Calculated properties

According to r2SCAN on HSE06 geometries, Tc at the Al position in w-AlN (charge +1, spin 1/2, about Cs symmetry, nucleus: Al with 4 N at 1.89 to 1.91 Å, 3.22 Å from the atom with the most spin) has a ²⁷Al nuclear quadrupole coupling constant (NQCC) of -1.61 MHz and a Voronoi atomic spin population ρ of 0.005 electrons.

At the ωB97M-V/SMD//B3LYP-D4 level, the second transition state in the aqueous cleavage of the Ge-Ge bond of Ge(OH)2F-GeH3 (a cluster model of germanium) by HF2⁻ (3 further explicit waters, etchant at 1 mol/L, associative path; at this point: Ge-F forms and 2 H transfers) shows a Ge-Ge WBO (bond to leaving group) of 0.90, an IAO atomic charge at the Ge centre of 1.40 e, an IAO charge on the leaving Ge of 0.28 e and a WBI of the forming Ge–F bond of 0.11.

According to PBEsol on r2SCAN+rVV10 geometries, a slab model of the orthorhombic Pca21 ZrO2 (011) surface (free-standing, 8 cation layers) (polar axis along c, 3 O replaced by NH on each surface per 38 Å² cell) (remark: not checked against measurements; includes the effect of the field from its faces' net charge; the bare film is only metastable) has a reaction energy relative to the bare film per O replaced by NH, with NH3 consumed and H2O released (negative if favorable) of 0.904 eV.

At the CCSD(T)//ωB97X-D3(BJ) level, the homogeneous gas reaction in which SiF4 and BCl3 swap ligands to yield SiClF3 and BCl2F (remark: not checked against measurements) shows an enthalpy of reaction at 298 K of 0.2 kJ/mol.

At the r2SCAN molecular dynamics level, the recoil ejection of Cl from the surface of aminated monoclinic HfO2(001), with 3.8 bridging NH2 and 3.8 bridging OH per nm², then modified (added HCl: 1.9 per nm²) (1.06 nm² slab at 0 K, Cl launched at 6.975 eV along the outward normal from 0.96 Å below the top atom, 2 bonds to substrate Hf, single run) shows a rise in potential energy 8.68 fs into the simulation of 0.41 eV, a rise in potential energy 17.68 fs into the simulation of 0.96 eV, a rise in potential energy 26.68 fs into the simulation of 1.39 eV, a rise in potential energy 35.68 fs into the simulation of 1.71 eV, a rise in potential energy 46.18 fs into the simulation of 2.03 eV and a rise in potential energy 55.18 fs into the simulation of 2.32 eV.

At the optB88-vdW//rev-vdW-DF2 level, SiH2I2* on Si-terminated RhSi(011) (MnP prototype, b < a < c) at a preadsorbed F coverage of 15.2 nm⁻² (supercell area of 1.58 nm²) (remark: the same calculation in rev-vdW-DF2 missed its lab check on clean surfaces; the surface itself rearranges; the layer rearranges into a lower form than its reference; an adsorbed state may be short-lived; the layer has a lower arrangement that the search missed; may include a further rebuilding of the surface; the layer is metastable) shows an Ead (negative = bound) of -0.58 eV.

According to DFT (PBEsol), diffusion of the pair of substitutional Nb and a vacancy on Al sites along the Σ5 (310)[001] symmetric tilt grain boundary in L12 Al3Sc (remark: not checked against measurements) has a migration energy barrier in the [001] direction of 1.94 eV, a migration energy barrier in the [1-30] direction of 3.60 eV, a lowest activation energy for migration along the boundary minus that in the bulk of 0.63 eV and a migration barrier in the easiest direction minus the bulk's, plus the segregation energy of -1.84 eV.

At the optB88-vdW//rev-vdW-DF2 level, PH3 adsorbed on Al/Cu-terminated θ-CuAl2 (101) slab (remark: the same calculation in rev-vdW-DF2 missed its lab check on binding energies) shows a harmonic Gibbs free energy of adsorption at 10 Pa and 200 °C of 0.58 eV, a harmonic Gibbs free energy of adsorption at 10 Pa and 300 °C of 0.81 eV and a harmonic Gibbs free energy of adsorption at 10 Pa and 400 °C of 1.03 eV.